Q: What does HSE give for a single nitrogen vacancy near the interface of fully strained Al0.25Ga0.75N on (0001)-oriented GaN (6.2 Å into the GaN from interface 2, the N face, (000-1), of GaN against Al0.25Ga0.75N, at a site bonded to 4 Ga) (remark: one site in one model; this method missed its lab check)?
A: The ε(+3/+1) − E_VBM, GaN is 0.45 eV, the CTL (+3/+1) depth below the GaN CBM is 2.76 eV, the ε(+3/+1) − E_VBM, Al0.25Ga0.75N is 0.61 eV, the CTL (+3/+1) depth below the Al0.25Ga0.75N CBM is 3.11 eV, the ε(+1/0) − E_VBM, GaN is 3.10 eV and the CTL (+1/0) depth below the GaN CBM is 0.11 eV.

Task: estimate the r2SCAN-D4/SMD//B3LYP-D4 result for the aqueous cleavage of the Ge-O bond of GeH2(SiH3)-OH (a cluster model of SiGe) by OH⁻ (3 further explicit waters, etchant at 1 mol/L, associative path) (remark: this method missed its lab check).
Answer: ΔG‡ at 25 °C (maximum rise in G from the reactants or any prior minimum) 32.7 kJ/mol and log10 of the pseudo-first-order Eyring rate constant per bond in s⁻¹ at 25 °C and 1 mol/L etchant 7.1

Q: What does r2SCAN+rVV10//rev-vdW-DF2 give for the reaction Ta(N(CH3)2)2(NH2)* → Ta(HN(CH3)2)(N(CH3)2)(NH)* on N-terminated ε-TaN(10-11) (remark: the same calculation in rev-vdW-DF2 missed its lab check)?
A: The energy barrier for the surface reaction from the adsorbed initial state is 1.16 eV.

Task: estimate the B2GP-PLYP-D3(BJ)//ωB97X-D3(BJ) result for the electron-induced cleavage of a free SnF2(OH) molecule into neutral SnF2, the OH⁺ fragment ion and 2 outgoing electrons (remark: not checked against measurements).
Answer: thermochemical onset at 0 K 14.44 eV

Task: estimate the GGA-PBEsol result for tetragonal (P42/nmc) Hf0.5Zr0.5O2 with Al on 6.25% of the cation sites and compensating vacancies on 1.56% of the O sites (clamped to the polar phase's (001) plane at -1% biaxial strain, in its own lowest orientation, one quasi-random Hf15Zr15Al2O63 cell) (remark: not checked against measurements).
Answer: average ion-clamped dielectric constant ε_∞ 5.23

Q: What does ωB97M-V/SMD//B3LYP-D4 give for the second transition state in the aqueous cleavage of the Ge-N bond of Ge(OH)3-NHGe(OH)3 (a cluster model of the oxidised surface of a nitride of Ge) by H3PO4 (3 further explicit waters, etchant at 1 mol/L, associative path; at this point: Ge-N breaks)?
A: The Ge–N(leaving group) Wiberg bond index is 0.11, the net atomic charge of the germanium centre from intrinsic atomic orbitals is 1.77 e and the IAO-derived partial atomic charge on the N being displaced is -0.96 e.

Q: What does transition-state theory on ωB97M(2)//PBE0-D3(BJ) give for the gas-phase reaction InMe2(dmp) + H2O → InMe2(OH) + NMe2Pr (dmp: 3-dimethylaminopropyl) (remark: not checked against measurements; the barrier from the reactants' complex may be much higher)?
A: The log10 k_eff (s⁻¹) per molecule at 100 Pa co-reactant pressure and 200 °C is -6.6, the log10 k_eff (s⁻¹) per molecule at 100 Pa co-reactant pressure and 300 °C is -5.1 and the log10 k_eff (s⁻¹) per molecule at 100 Pa co-reactant pressure and 400 °C is -3.9.

Task: estimate the PBE0-D3(BJ) result for the gas-phase reaction Si2H6 → SiH2 + SiH4.
Answer: 298 K reaction enthalpy 246.4 kJ/mol and reaction entropy ΔS_r (298 K, 1 bar) 138 J/(mol K)